Computed values

According to ωB97M-V//r²SCAN+rVV10, the reaction O-Sn(NMe2)3* → O-SnH(NMe2)2* + MeN=CH2 (β-hydride elimination; following O-H* + Sn(NMe2)4 → O-Sn(NMe2)3* + HNMe2; the grafted Sn is bonded to one O of the surface) on α-cristobalite SiO2(101) with 4.9 single silanols per nm² (1.63 nm² cell) (remark: not checked against measurements; other bonds change too) has a reverse barrier (from the adsorbed products) of 2.03 eV. According to RPBE//r²SCAN+rVV10, the reaction H* + H* → H2(g) (recombinative desorption) at two neighbouring atoms of a step's edge (Si-H and Si-H) on Si(001)-(2×1):H with non-rebonded SB steps (4.73 nm² supercell) (remark: r2SCAN+rVV10 missed its lab check on barriers; a spin crossing wasn't calculated; its electronic state is in doubt) has a reverse barrier (from the adsorbed products) of 0.21 eV.